Within optB88-vdW//rev-vdW-DF2, CH<sub>2</sub>C(C)CH* on the N-terminated ε-TaN(10-11) surface (remark: the same calculation in rev-vdW-DF2 missed its lab check) is found to have an energy of formation from CH<sub>4</sub>(g) and H<sub>2</sub>(g) of 3.97 eV.
CH3NC(CH2)NCH2 adsorbed on Ru(10-11) was studied in rev-vdW-DF2 (remark: this method missed its lab check), where its formation energy w.r.t. CH<sub>4</sub>(g) + NH<sub>3</sub>(g) + H<sub>2</sub>(g) equals 2.95 eV.